{"compound": "BiRhI6", "space_group": "C2", "system": "-0.75% uniaxial strain along [100]", "method": "rVV10", "calculated Eg (direct) [eV]": 1.065}
{"compound": "Ca2CuPd", "space_group": "Fm-3m", "method": "PBEsol", "remark": "without LO-TO splitting", "highest phonon wavenumber at q = 0 (without LO–TO splitting) [cm-1]": 216}